{"compound": "Fe8Co2Si", "space_group": "C2/m", "method": "DFT (r2SCAN)", "energy of formation [eV per atom]": -0.16}